Calculations on Fe6CN2 (C2/m) with r²SCAN yield an rms Fermi velocity of 2.26 10⁵ m/s and a squared plasma energy (ħω_p)² of the majority spin channel less that of the minority channel of -0.8 eV².
Calculations on Li5H4F (R3m) with r2SCAN, for one domain at 0 K yield an unsigned longitudinal piezoelectric modulus d in the c direction of 25.5 pC/N.
With r²SCAN, we obtain for LaPdGe3 (I4mm) a mean atomic volume of 20.3 Å³ per atom.
Calculations on Na2MgO2 (Pnma) with r²SCAN yield a density of 2.66 g cm⁻³, an E_hull (compound itself excluded from the hull) of 71 meV atom⁻¹ and a cohesive energy (E_coh) of 3.84 eV atom⁻¹.